Simulation summary

formula  case  method  remark  result
the gas-phase dissociative ionization e⁻ + V(NMe2)3 → V(NMe2)2⁺ + NMe2 + 2 e⁻  -  PBE0-D3(BJ)//ωB97X-D3(BJ)  not checked against measurements  thermochemical threshold energy at 0 K 8.97 eV
amorphous SiO2 with 2.1 OSiMe3 and 2.1 OH per nm²  O atom (in O4Ru; bonded to Ru, and to C of the surface) of reacted RuO4 (turned into CH3O4Ru (with CH3 from the slab, on Si)), at a coverage of 0.69/nm²  PBEsol ΔSCF on r2SCAN+rVV10 geometries  its lab check passed, but had no case like this; one small patch, and a learned potential made the glass; the surface is metastable, as it has a lower form; other products may be lower  core-level O 1s binding energy (from the vacuum level of the adsorbate-free surface, calibrated to one measured line) 537.08 eV; core-level O 1s binding-energy shift (relative to the substrate's own line) -0.46 eV
interstitial vanadium inside the layer in free-standing monolayer 2H-MoTe2  -  r2SCAN+rVV10  such values missed their lab check  transition level above valence band (+1/0) 0.55 eV; transition level below conduction band (+1/0) 0.62 eV; transition level relative to the vacuum level (+1/0) -4.52 eV; transition level above valence band (0/-1) 1.31 eV; transition level below conduction band (0/-1) -0.13 eV; transition level relative to the vacuum level (0/-1) -3.77 eV
the aqueous reaction SiF3(SnH3) + H2O2 → SiF3(OSnH3) + H2O  undissociated molecules at 1 mol/L in pure water, no explicit solvent  DLPNO-CCSD(T)/CBS//B3LYP-D4 plus ωB97M-V/SMD solvation  checked against only a few measurements  Gibbs energy of reaction at 25 °C -489.3 kJ/mol
bare Pt(111) slab  one impact of a neutral 4 eV Xe atom, angle to normal: 45°, impact parameters: 1.69 Å and 0.41 Å (two top-layer Pt atoms), slab temperature: 0 K, time: at max. force on projectile  r2SCAN+rVV10 on r2SCAN geometries  not checked against measurements; one trajectory, not a mean  potential energy (relative to the slab at rest and the projectile far away) 1.08 eV
amorphous In-Ga-O with In:Ga = 1:1  Ga atom (bonded to 4 O; 3.57 Å from the defect) at an O vacancy (charge +2; the missing O was bonded to 2 In and 1 Ga; nearest metals Ga at 2.5 Å, In at 2.5 Å, In at 2.6 Å, Ga at 2.7 Å and In at 3.4 Å)  r2SCAN  not checked against measurements; a learned potential made the glass; without the cell's charged background, about 0.2 eV higher per unit of positive charge; with the core hole its sign may differ  initial-state Ga 1s binding-energy shift (relative to its element's mean in the defect-free film) 0.44 eV; initial-state Ga 1s binding-energy shift (relative to the same atom without the defect) 0.19 eV
amorphous HfO2 film surface with an areal OH density of 6.7/nm²  full inhibitor layer of tris(dimethylamino)(methyl)silane (bound by SiMe(NMe2)3 + H* → SiC5H15N2* + C2H7N), inhibitor coverage 1.7 nm⁻² (molecules), 1.19 nm² cell  r2SCAN+rVV10  one patch of a glass that a learned potential made; this layer may not form  mean length of the Si-O bonds to the surface 1.63 Å; mean Bader charge of a molecule's largest adsorbed fragment 0.86 e; change in the cell's dipole moment from the uninhibited surface (positive if its positive end points outward) 0.36 e Å
gas-phase dissociation AcOEt → CH3CH2OCO + CH3  parent molecule: ethyl acetate  PBE0-D3(BJ)//ωB97X-D3(BJ)  not checked against measurements  bond dissociation energy at 0 K 3.92 eV